r²SCAN run on GaMn6CrN2 in P4/mmm (remark: metallic, and in good metals electrons carry most of the heat) finished: bulk over shear modulus = 1.52, longitudinal sound speed = 6.03 km/s, transverse sound speed = 3.57 km/s, mean sound speed = 3.95 km/s, Debye temperature = 506 K, minimum lattice thermal conductivity = 1.4 W/(m K)
r²SCAN run on Pt3Rh2Ni4 in C2/m finished: magnetisation = 0.65 T, spin polarisation at Fermi level = -60 %